- In2Sn7 (space group P-31m): WC density of states within about 0.2 eV of the Fermi level 0.440 states/eV per atom
- inverse Heusler Fe2CoSi (space group F-43m): PBEsol density of states within about 0.2 eV of the Fermi level 0.416 states/eV per atom, mean Fermi velocity 4.038 10⁵ m/s, spin polarisation near the Fermi level 44.77 %, largest spin moment on one atom 2.579 μB, magnetocrystalline anisotropy (positive for an easy axis) 0.000 meV/atom, magnetocrystalline anisotropy per volume (positive for an easy axis) 0.000 MJ/m³
- Pd2Zn3 (space group P-3m1): SCAN density of states within about 0.2 eV of the Fermi level 0.354 states/eV per atom
- NbMoCu₃Al₃ (space group Pmm2), +2.4% uniaxial strain along [001]: OFR2 density of states within about 0.2 eV of the Fermi level 0.585 states/eV per atom
- Ta₂W₃C₂N₃ (space group Amm2), -1.5% biaxial strain in the (010) plane: r2SCAN density of states within about 0.2 eV of the Fermi level 0.180 states/eV per atom, energy relative to the unstrained cell 14.05 meV/atom, mean in-plane stress, positive in tension -14.21 GPa
- AuIn (space group Pnma), +3.6% uniaxial strain along [100], other dimensions held: HSE06 density of states within about 0.2 eV of the Fermi level 0.269 states/eV per atom, uniaxial stress, positive in tension 2.648 GPa
- CrTi2NbN4 (space group I-4m2): r2SCAN density of states within about 0.2 eV of the Fermi level 0.395 states/eV per atom, spin polarisation near the Fermi level 9.84 %, largest spin moment on one atom 2.861 μB
- TiRu₂Ga (space group Fm3̄m), on the lattice of TiCo2Ga: LDA density of states within about 0.2 eV of the Fermi level 0.798 states/eV per atom, mean Fermi velocity 3.712 10⁵ m/s